DFT results

Within PBEsol on r2SCAN+rVV10 geometries, a shorted capacitor of polar (Pca21) Hf0.5Zr0.5O2 (001) between Mo(110) electrodes (8 cation planes thick, ordered alloy, at +1% biaxial strain, bcc Mo strained to fit the film, abrupt single-domain model, polarization counted from cubic fluorite) (remark: not checked against measurements) is found to have an electric field in the film perpendicular to the interfaces (positive in the polarisation direction) of -2.0 MV/cm.
a tetragonal PbTiO3(001) thin film (space group P4mm) with palladium (001) top and bottom electrodes shorted together (17 cation planes thick, ending in PbO, fcc Pd strained to fit the film, abrupt single-domain model) was studied in TASK on r2SCAN+rVV10 geometries (remark: not checked against measurements), where its electric field in the film perpendicular to the interfaces (positive in the polarisation direction) equals -2.9 MV/cm.